| compound | space group | system | theory | workfunction [eV] |
|---|---|---|---|---|
| cubic CuAu | Pm-3m, cubic | (110) face, d_slab = 6.5 Å | HSE06 | 4.81 |
| hexagonal Cu3YMg3 | P6_3/m, hexagonal | (0001) face, d_slab = 10.9 Å | PBEsol | 3.75 |